## CaGaGe [Imm2]
r2SCAN meta-GGA results
reflectivity for light of wavelength 450 nm: 47 %
reflectivity for light of wavelength 550 nm: 42 %
reflectivity for light of wavelength 633 nm: 44 %
reflectivity for light of wavelength 650 nm: 44 %